## Ba1 Ca2 In2 Zn2 [No. 166]
r²SCAN results
E<sub>f</sub>: -0.4 eV per atom

## La2AuZnGe2 [P-6m2]
GGA-PBEsol results
E<sub>f</sub>: -0.8 eV per atom

## Ge1 Hf1 Ni1 [No. 187]
r²SCAN results
E<sub>f</sub>: -0.7 eV per atom

## CrB-type VB [Cmcm]
BEEF-vdW results
remark: doubtful: it includes the strain energy of another functional's geometry
E<sub>f</sub>: -0.9 eV per atom
experimental value: formation enthalpy -138.49 kJ/mol (298 K)

## α-VIr
rev-vdW-DF2 results
remark: doubtful: it includes the strain energy of another functional's geometry
E<sub>f</sub>: -0.5 eV per atom

## Co1 Ni1 Ta4 [No. 65], superlattice with a 2 + 2 repeat
GGA-PBEsol results
E<sub>f</sub>: -0.3 eV per atom

## LaAgIn3 [I4mm]
DFT-LDA results
remark: doubtful: it includes the strain energy of another functional's geometry
E<sub>f</sub>: -0.4 eV per atom

## Cd1 Cr1 Hf2 [No. 123]
r²SCAN results
E<sub>f</sub>: 0.1 eV per atom

## Co3 Ir2 [No. 139]
vdW-DF-cx results
remark: doubtful: it includes the strain energy of another functional's geometry
E<sub>f</sub>: 0.0 eV per atom

## Ca1 H6 Mg1 Sr1 [No. 156], superlattice with a 1 + 1 repeat
DFT-LDA results
E<sub>f</sub>: -0.6 eV per atom

## Li4 Ni1 [No. 139]
GGA-PBEsol results
E<sub>f</sub>: 0.1 eV per atom

## N2 Ta1 V1 Zr2 [No. 99]
DFT-LDA results
remark: doubtful: it includes the strain energy of another functional's geometry
E<sub>f</sub>: -1.6 eV per atom

## Ni1 Rh1 Ta2 [No. 10], superlattice with a 2 + 2 repeat
DFT-LDA results
remark: doubtful: it includes the strain energy of another functional's geometry
E<sub>f</sub>: -0.3 eV per atom

## C1 Si1 Sn1 [No. 119]
r²SCAN results
E<sub>f</sub>: 0.6 eV per atom

## YBiIn2O6 [P-6m2], 2 + 2 superlattice
r²SCAN results
E<sub>f</sub>: -2.2 eV per atom

## Cl1 Cu1 I1 Na1 [No. 156]
r²SCAN+D4 results
remark: doubtful: it includes the strain energy of another functional's geometry
E<sub>f</sub>: -1.1 eV per atom